| compound | space group | method | result |
|---|---|---|---|
| Ag3VSe4 (silver vanadium selenide) | Pmn2_1, orthorhombic | r2SCAN+rVV10 | energy offset between the first and second valence bands 0.52 eV |
| Y6PN2S2 | C2/m | r²SCAN | absorption cross section per particle volume (C_abs/V) for a small sphere immersed in water, 400 to 700 nm 24 μm²/μm³; absorption cross section per particle volume (C_abs/V) for a small sphere immersed in water, 700 to 1350 nm 11 μm²/μm³ |
| NiV2S6 (nickel vanadium sulfide) | C2/m, monoclinic | r2SCAN+rVV10 | unscreened plasma energy of the conduction electrons 2.14 eV; smallest eigenvalue of the unscreened plasma frequency tensor 0.43 eV; position of the lowest plasmon resonance 7.47 eV; solar absorptance of an opaque sample 60 %; VLT (10 nm film) 35 %; hyperbolic spectral bandwidth Δ(ħω) 0.10 eV |
| Ba3LaRhO6 (barium lanthanum rhodium oxide) | R-3c, rhombohedral | r²SCAN | density of states effective mass for electrons 6.5 m_e; Nc at room temperature 4.1e+20 cm^-3; CB1–CB2 separation 0.03 eV; effective hole mass 5.0 m_e; hole DOS effective mass 8.6 m_e; effective density of states for holes at room temperature 6.3e+20 cm^-3 |